First-principles data

Task: estimate the ωB97X-D3(BJ) result for gaseous Htfac (name: trifluoroacetylacetone (enol)).
Answer: Hirshfeld partial charge on each fluorine atom -0.08 e, lowest Hirshfeld charge on any C atom not bonded to H 0.08 e, maximum Hirshfeld charge q of an individual C atom lacking a bond to H 0.24 e, net Hirshfeld charge on the OH fragment -0.02 e, net Hirshfeld charge on the CH fragment -0.06 e and net Hirshfeld charge on the CH3 fragment 0.09 e

Task: estimate the ωB97X-D3(BJ) result for gaseous C2F6⁺ (doublet, cation of: hexafluoroethane).
Answer: Hirshfeld partial charge on each fluorine atom 0.06 e, Hirshfeld partial charge on each carbon atom 0.33 e, unpaired spin population on each fluorine from Hirshfeld analysis 0.09 and unpaired spin population on each carbon from Hirshfeld analysis 0.24

Task: estimate the ωB97X-D3(BJ) result for gaseous CF3OO (name: trifluoromethylperoxyl radical).
Answer: Hirshfeld partial charge on each fluorine atom -0.06 e, Hirshfeld charge q(C) 0.28 e, least positive Hirshfeld partial charge among the oxygen atoms -0.06 e, highest q_Hirshfeld among the O atoms -0.03 e, unpaired spin population on each fluorine from Hirshfeld analysis 0.00 and Hirshfeld ρs(C) 0.01

Task: estimate the ωB97X-D3(BJ) result for gaseous CF3CHO⁺ (doublet, cation of: trifluoroacetaldehyde).
Answer: Hirshfeld partial charge on each fluorine atom 0.04 e, Hirshfeld charge on the C atom not bonded to H 0.34 e, net Hirshfeld charge on the CH fragment 0.48 e, Hirshfeld charge q(O) 0.07 e, unpaired spin population on each fluorine from Hirshfeld analysis 0.07 and Hirshfeld spin density on the carbon bearing no hydrogen atoms 0.19